Calculated properties

With ωB97M-V/C-PCM//B3LYP-D4 with no outer waters, we obtain for the aqueous half-reaction [SnCl2(OH)4]²⁻ + 2 H⁺ + 2 e⁻ ⇌ [SnCl2(OH)2]²⁻ + 2 H2O (remark: the same calculation in ωB97M-V/SMD missed its lab check) an E⁰ vs. standard hydrogen electrode of 0.22 V.

Calculations on the reaction HCN* → CH* + N* on Al/Rh-terminated RhAl(110) with r2SCAN+rVV10//rev-vdW-DF2 (remark: not checked against measurements) yield a ΔEr (each adsorbed species calculated separately) of 0.74 eV.

Calculations on a Si dangling bond (backed by three Si) near the interface of HfO2/SiO2 on Si(001) (0.6 Å into the Si from interface 4, the lower (001) face of Si against SiO2, total charge 0, reaction: Si• + NH3 → Si-NH2 + H) with DFT (r2SCAN) (remark: one path at one site in one model; the released atom ends up bonded, not free; the bonds that change differ from those named; the products have a lower arrangement; not checked against measurements) yield a final-state energy, EFS, with the bare neutral dangling bond and NH3 in the gas phase as the energy zero of 0.86 eV.

With PBEsol ΔSCF on r2SCAN geometries, we obtain for S on Si's site next to Sn on Si's site in diamond cubic Si (space group Fd-3m) (charge 0, atom: S with 3 Si at 2.43 to 2.45 Å and 1 Sn at 2.63 Å, part of the defect) (remark: such values missed their lab check, which had only other elements; one k-point can split like atoms by about 0.3 eV; less sure, as charge may have moved towards the hole) a S 2p BE shift referenced to the sulfur-on-silicon defect with charge 0 of -0.12 eV.

With HSE06 ΔSCF on r2SCAN+rVV10 geometries, we obtain for a surface Al atom (bonded to 3 N, and to F of the adsorbate; 2.0 Å below the adsorbate-free surface's top heavy atom) beside reacted F2 (split into HF (with H from the slab, with no bond to the surface) and F (on Al)) on AlN(0001) surface with 3/4 of the topmost Al atoms terminated by NH2 and the remaining 1/4 by NH3 (1.00 nm⁻² coverage) (remark: its lab check passed, but had no case like this; the slab has an unscreened polarization field; the slab's own field lowers the top's lines by roughly 0.55 eV against the substrate's; other products may be lower) an Al 2p3/2 relative binding energy (substrate line set to zero) of 0.15 eV.

Calculations on a C atom (in a molecule with no bond to the surface; bonded to 3 H and N; one of 2 alike) of intact adsorbed HNMe2 on amorphous SiO2 with 4.1 OH per nm² (coverage 0.69 per nm²) with r2SCAN ΔSCF on r2SCAN+rVV10 geometries (remark: its lab check passed, but had no case like this; one small patch, and a learned potential made the glass; the surface is metastable, as it has a lower form; at best metastable, as a reacted form is lower) yield a C 1s binding energy (referenced to the vacuum level of the adsorbate-free surface, calibrated to one measured line) of 291.45 eV.

With r2SCAN-D4//ωB97X-D3(BJ), we obtain for the gas-phase dissociative ionization e⁻ + SnFBr2 → SnBr2 + F⁺ + 2 e⁻ (remark: not checked against measurements) a 0 K thermochemical threshold energy of 20.68 eV.

Calculations on the gas-phase dissociative electron attachment e⁻ + TeH(OEt) → TeH + OEt⁻ with CCSD(T)//ωB97X-D3(BJ) (remark: not checked against measurements) yield a 0 K thermochemical threshold energy of 0.44 eV.

Calculations on an isolated pair of neutral Se and Zr atoms (lowest electronic state found, positive if the Zr end is positive) with scalar-relativistic r2SCAN yield an electric dipole moment at an internuclear distance of 2.2 Å of 4.90 D.

Calculations on an N atom (in C4H12NSi; bonded to 2 C and Si, and to Hf of the surface) of reacted SiMe2(NMe2)2 (split into C4H12NSi (on Hf and O) and C2H6N (on Hf)) on bare monoclinic HfO2(-111) (coverage 0.76 per nm²) with r2SCAN ΔSCF on r2SCAN+rVV10 geometries (remark: its lab check passed, but had no case like this; other products may be lower) yield a N 1s binding energy (referenced to the vacuum level of the adsorbate-free surface, calibrated to one measured line) of 404.62 eV.

Calculations on bis(ethylcyclopentadienyl)ruthenium adsorbed on a full inhibitor layer of acetic acid (bound by AcOH + OH* → C2H3O2* + H2O; 3.4 per nm²) on amorphous WO3 with 4.1 OH per nm² (a model of tungsten's native oxide) (1.46 nm² cell) with rev-vdW-DF2//r2SCAN+rVV10 (remark: not checked against measurements; may be too low, as electrons probably enter the slab's coarsely sampled conduction band; one patch of a glass that a learned potential made) yield an adsorption energy for molecular (undissociated) adsorption, negative if favorable of -0.79 eV.

With transition-state theory on r2SCAN+rVV10, we obtain for the reaction O-[C3H9Si]* + HfCl4 → O-HfCl3* + [C3H9Si]Cl at a full inhibitor layer of (dimethylamino)trimethylsilane (bound by SiMe3(NMe2) + H* → SiC3H9* + C2H7N; 3.4 per nm²), less one molecule per cell, on amorphous TiO2 surface bearing 4.1 OH groups per nm² (1.46 nm² supercell, gas pressure 10 Pa) (remark: not checked against measurements; one patch of a glass that a learned potential made; with estimated vibrations) a log10 of the net turnover frequency in s⁻¹ at 150 °C, neglecting competing reactions of -8.4, a log10 of the net turnover frequency in s⁻¹ at 250 °C, neglecting competing reactions of -4.3 and a log10 of the net turnover frequency in s⁻¹ at 350 °C, neglecting competing reactions of -1.7.